Simulation summary

Q: What does r²SCAN give for polar orthorhombic (Pca21) Hf0.5Zr0.5O2 with Sc on 3.12% of the cation sites and F on 1.56% of the anion sites (stress-free, one quasi-random Zr16Hf15ScO63F cell) (remark: not checked against measurements)?
A: The tr(ε∞)/3 is 4.84.

Q: What does LDA give for Y/V co-doped tetragonal HfO2 (P42/nmc) with 3.12% Y and 3.12% V on the cation sites (σ = 0, single SQS configuration, Hf30YVO64) (remark: the same calculation in r2SCAN+rVV10 missed its lab check; the tetragonal cell is distorted, and is tetragonal only on average; the cell is held, and may deform if free; linear only in small fields)?
A: The average low-frequency dielectric constant at constant strain is 41.4, the smallest principal static relative permittivity, strain-clamped is 20.4, the middle principal static relative permittivity at fixed strain is 40.6 and the highest principal component of the static clamped-strain permittivity is 63.3.

Q: What does ωB97M-V/SMD//B3LYP-D4 with 12 explicit outer waters and a learned potential's vibrations give for the aqueous conversion of [WO(C2HO4)(C2O4)2(H2O)]⁻ (pentagonal bipyramidal, singlet, ligand bound by 5 carboxyl O, protonated at carboxyl O) to [WO2(C2HO4)(C2H2O4)(C2O4)]⁻ (octahedral, singlet, ligand bound by 4 carboxyl O, protonated at carboxyl O ×3) (balanced by liquid water; ligand, in any protonation state: oxalate) (remark: not checked against measurements; unsure by about 10 kJ/mol)?
A: The change in standard Gibbs free energy at 25 °C is 17.0 kJ mol⁻¹.

Q: What does HSE06 on r²SCAN geometries give for an In atom (bonded to 6 O; 2.58 Å from the defect) at interstitial H (charge +1; as a hydroxyl; nearest metals In at 2.6 Å, In at 2.6 Å, In at 2.6 Å, Ga at 2.7 Å and In at 2.8 Å) in amorphous InGaZnO_x (In/Ga/Zn molar ratio 3/1/1) (remark: such values missed their lab check, which had only other elements; a learned potential made the glass; includes a lasting rearrangement of the glass)?
A: The ¹¹⁵In C_Q is 171 MHz.